DFT results

Q: What does SevenNet-0 (machine-learned potential) give for cubic CaBa₃O₄ (Pm3̄m, #221)?
A: The enthalpy of formation is -2.5 eV per atom.

Task: estimate the PET-OMat-S+D3(BJ) (machine-learned potential) result for InAlS3 (Cmc21).
Answer: enthalpy of formation -0.9 eV per atom